MnGe (P63/mmc), (20-23) surface | r2SCAN | work function Φ 4.55 eV
rhombohedral IrO₆Te (R-3, No. 148), (02-21) facet | r2SCAN | work function Φ 6.30 eV